At the rVV10 level, a free-standing 2D crystal of ordered Hf₀.₆Ti₀.₄SSe (Cm) (1 layer) shows a cleavage energy Ecl of 0.37 J m⁻².

According to r2SCAN meta-GGA, AlRu₆Ti₅(0 0 1) surface (Immm) (6.4 Å film) has a mean nearest-neighbour distance of 2.577 Å, a height difference between the highest and lowest nuclei in the film of 4.319 Å and a smallest interatomic separation of 2.559 Å.

According to HISS, N₂OZr₂(1 0 0) surface (I4/mmm) (8.0 Å film) has an ionization potential of 5.75 eV.

At the r2SCAN meta-GGA level, Hg₃S₃SeTe₂Zn₃ (Cm) shows a volume per atom of 26.2 Å³ per atom.

At the DFT-LDA level, Sb substituting for S in 2H-tantalum disulphide (1 in 16) (remark: doubtful: it includes the strain energy of another functional's geometry) shows a substitutional energy of 2.48 eV.

At the r2SCAN meta-GGA level, Hf₃O₈Sn (P-43m) (remark: doubtful: two programs disagree under PBEsol) shows an E_f of -3.35 eV/atom.

According to r2SCAN meta-GGA, a neutral Na vacancy (site 3 of 4) in InNa₅S₄ (P2₁/m) (40-atom cell) (remark: doubtful: the moment doesn't fit the electron count, so bands are partly filled on this k-mesh) has a M_tot per cell of 0.747 μB and a maximum site-projected spin moment of 0.066 μB.

At the DFT (PBEsol) level, La substituting for Hf in cubic hafnium vanadate (Pa-3) (1 in 4) shows a calculated max. energy gap near EF of 2.682 eV and a calculated electronic gap between occupied and empty levels of 0.000 eV.

At the HSE06 hybrid DFT level, a neutral Se vacancy (next to 1 Mg and 3 Zn) in ordered Mg₀.₂Zn₀.₈Se (I-4) (30-atom cell) shows a calculated max. energy gap near EF of 2.531 eV and a calculated electronic gap between occupied and empty levels of 2.531 eV.

At the DFT (PBEsol) level, the (1 0 1) surface plane of GdNbO₄ (gadolinium orthoniobate) (I4₁/a) (9.4 Å film) shows a conduction band minimum below the vacuum level of 2.52 eV.

At the PET-MAD-S 1.6+D3(BJ) (machine-learned potential) level, a neutral Mo vacancy (next to 6 Te) in ordered W₀.₂₅Mo₀.₇₅SSe₀.₅Te₀.₅ (P3m1) (36-atom cell, from the pure elements) shows a defect formation energy of 2.30 eV.

According to r2SCAN meta-GGA, In substituting for Mg in Hf₂MgZr (P4mm) (1 in 9) has a near-Fermi-level density of states (DOS, window half-width ≈ 0.4 eV) of 0.863 states/eV per atom.

At the HSE06 hybrid DFT level, Si substituting for Rh in L12 NbRh₃ (4.17% Si) shows a near-Fermi-level density of states (DOS, window half-width ≈ 0.4 eV) of 0.377 states/eV per atom.

At the r2SCAN+rVV10 level, Cr substituting for Ni in inverse spinel diiron nickel tetraoxide (Imma) (1 in 4) shows a substitutional energy of -2.95 eV.

At the r2SCAN meta-GGA level, a substitutional Au impurity in A7 elemental antimony (1.85% Au) shows a near-Fermi-level density of states (DOS, window half-width ≈ 0.4 eV) of 0.233 states/eV per atom.

According to DFT (PBEsol), MoV₃(1 1 0) surface (Fm-3m) (6.4 Å film) has a γ_surf of 2.87 J m⁻².